Al5CuTi4 (#187) by PBEsol => elastic constant C33 241.1 GPa, elastic constant C44 81.05 GPa, Poisson's ratio (Hill average) 0.303, longitudinal speed of sound in a polycrystal 6.627 km/s, transverse speed of sound in a polycrystal 3.521 km/s, elastic Debye temperature 468.7 K
Pt5SeZn (#123) by PBEsol => elastic constant C33 214.8 GPa, elastic constant C44 55.13 GPa, Poisson's ratio (Hill average) 0.371, longitudinal speed of sound in a polycrystal 3.972 km/s, transverse speed of sound in a polycrystal 1.801 km/s, elastic Debye temperature 241.1 K
Al3Ga2RuSc3 (#189) by PBEsol => elastic constant C33 180.4 GPa, elastic constant C44 87.14 GPa, Poisson's ratio (Hill average) 0.236, longitudinal speed of sound in a polycrystal 6.348 km/s, transverse speed of sound in a polycrystal 3.731 km/s, elastic Debye temperature 476.3 K
C2GaGeNb4 (#187) by PBEsol => elastic constant C33 275.1 GPa, elastic constant C44 158.8 GPa, Poisson's ratio (Hill average) 0.275, longitudinal speed of sound in a polycrystal 6.528 km/s, transverse speed of sound in a polycrystal 3.636 km/s, elastic Debye temperature 498.7 K